Computed values

Compound, Space group, Method, net magnetic moment μ [Bohr magnetons per atom]
La3Ni2Cu3, Cmcm, r2SCAN+rVV10, 0.0